We ran vdW-DF3-opt1 on BaPbCl in R-3m, rhombohedral and found that its calculated band gap is 0.00 eV. We ran MACE-MPA-0 (machine-learned potential) on AgInSeTe in R3m, rhombohedral (+1.2% biaxial strain in the (0001) plane) and found that its mean atomic volume is 32.6 Å3/atom. When Cd3SbCl3 in Pm-3m is calculated with optB88-vdW, the bulk modulus is 47 GPa. When In4NAs3 in Pmm2 (+1.5% biaxial strain in the (001) plane, other dimensions held) is calculated with HSE06, the N(E) within ~0.2 eV of EF is 0.015 states/eV per atom. We ran PBEsol on PuTl3 in Pm-3m, cubic and found that its N(E) within ~0.4 eV of EF is 1.774 states/eV per atom and its largest local spin magnetic moment μ_spin is 5.366 Bohr magnetons. We ran TASK on C3HClO3 in P21/c, monoclinic and found that its calculated band gap is 5.32 eV. When Fe7AlN2 in P4/mmm is calculated with SCAN (remark: doubtful), the mean atomic volume is 10.8 Å3/atom. We ran r²SCAN+D3(BJ) on Zr4N4AtI3 in P-1, triclinic and found that its reciprocal of the direction-averaged inverse hole effective mass is 0.398 m_0 and its configurational energy (Fmm2 ordering taken as zero) is 0.098 meV atom⁻¹. We ran HSE06 on FeBi2PbO6 in R3, rhombohedral (R3 order with 29% unlike pairs) (remark: doubtful: it includes the strain energy of another functional's geometry) and found that its energy per atom referenced to the R3-ordered phase with 100% unlike pairs is 0.847 meV atom⁻¹. When Cd3Pb5O8 in Cm, monoclinic is calculated with PBEsol, the reciprocal of the direction-averaged inverse hole effective mass is 0.646 m_0. When Zr4Ti4Ag3Hg in I4mm is calculated with r²SCAN+SOC, the N(E) within ~0.4 eV of EF is 0.800 states/eV per atom. When Mo3Pt3Co2 in Pmm2, orthorhombic is calculated with PBEsol, the crystallographic density Dx is 14.69 g/cm^3, the avg. NN distance rNN is 2.609 Å, the cell parameter a is 2.690 Å, the unit-cell parameter b is 4.432 Å, the unit-cell edge length c is 9.398 Å and the mean Pt-site bond distance (CN = 12) is 2.718 Å.